C2H6Mg (P21/c) / rVV10 / enthalpy of formation -0.2 eV/atom
SnHg$_{3}$S$_{4}$ (#215), ε$_{biax}$ = -1% in the (001) plane / r2SCAN+SOC / CBM effective mass 0.30 m_e
TiNb$_{6}$Ge (#38) / DFT-PBEsol / average volume per atom 17 Å³ per atom
Pd$_{4}$Ag$_{5}$ (#12) / DFT (r2SCAN) / enthalpy of formation -0.1 eV/atom
CoPd2PtS6 (R-3) / DFT (r2SCAN) / theoretical density 6.372 g cm⁻³ / average distance from each atom to its closest neighbor 2.333 angstrom / a 6.008 angstrom / unit-cell edge length c 16.48 angstrom / ⟨d$_{NN}$⟩ (S site, 4-fold coordination) 2.404 angstrom
half-Heusler TiPtGe (#216) / hybrid DFT (HSE06) / average volume per atom 17 Å³ per atom
Ba$_{2}$LuBiO$_{6}$ (#12) / BEEF-vdW / minimum optical phonon frequency ω$_{min}$ at the Γ point (imaginary modes negative) 33.55 cm^-1
MnCo$_{7}$ (#229) / hybrid DFT (HSE06) / minimum optical phonon frequency ω$_{min}$ at the Γ point (imaginary modes negative) 151.6 cm^-1
CH$_{3}$N$_{3}$O$_{2}$Se (#2), at 2 GPa / r2SCAN+D3(BJ) (remark: without LO-TO splitting) / maximum zone-center phonon frequency (no LO-TO splitting) 3201 cm^-1
LiScHfCoCu$_{2}$Al$_{3}$ (#6) / PET-OMat-S (machine-learned potential) (remark: without LO-TO splitting) / maximum zone-center phonon frequency (no LO-TO splitting) 365 cm^-1
YLuN$_{2}$ (#164), at 8 GPa / optB88-vdW / average volume per atom 13 Å³ per atom
Ti$_{5}$Co$_{4}$Ag (#123), +1.5% strain applied along the [110] axis / MS0 (remark: doubtful) / magnetization M 0.5 μB per atom
TiAg$_{2}$Pt (#123) / DFT-PBEsol / density of states within about 0.2 eV of the Fermi energy 1.048 states/eV per atom / average Fermi velocity 2.913 10⁵ m/s / spin polarization P close to the Fermi level 31.65 % / largest on-site spin moment 0.708 μB
FeGa$_{3}$ (iron trigallide) (#136), +1.5% [100] uniaxial strain, lateral dimensions fixed / AM05 / calculated lowest direct bandgap 0.657 eV
HfRh4In2Si (P4/mmm), -1% biaxial strain in the (001) plane / hybrid DFT (HSE06) / calculated bandgap energy 0.0 eV
Ti2PSb (P63/mmc), +2% uniaxial strain along [11-20], other dimensions held / MVS / density of states within about 0.2 eV of the Fermi energy 0.357 states/eV per atom